Computed values

According to AFQMC, monoclinic AlAs₃GaIn in Cm has a cohesion energy of 3.461 eV/atom.
According to AFQMC, tetragonal GeK₂O₄Zn in I4̄ has a cohesion energy of 4.195 eV/atom.
At the AFQMC level, Li2TeF6 in P-31m shows a cohesion energy of 3.744 eV/atom.
According to AFQMC, BaPbCl4 in P4/mmm has a cohesion energy of 3.931 eV/atom.
According to AFQMC, tetragonal AgC₂K in P4/mmm has a cohesion energy of 4.383 eV/atom.
According to AFQMC, CaO2 in Cmcm has a cohesion energy of 4.526 eV/atom.
At the AFQMC level, monoclinic Ga₂Li₂S₃Se in C2 shows a cohesion energy of 3.790 eV/atom.
According to AFQMC, tetragonal lithium aluminum disulfide in I4̄2d has a cohesion energy of 4.343 eV/atom.
At the AFQMC level, trigonal Ba₂H₆Mg in P3̄m1 shows a cohesion energy of 2.729 eV/atom.
According to AFQMC, tetragonal GeN₄SiSr₂ in I4̄ has a cohesion energy of 4.949 eV/atom.
According to AFQMC, cubic gallium nitride has a cohesion energy of 4.576 eV/atom. As measured, GaN (wurtzite, P63mc) has a cohesive energy of 4.64 eV per atom.
According to AFQMC, rhombohedral AlGaPSb in R3m has a cohesion energy of 3.626 eV/atom.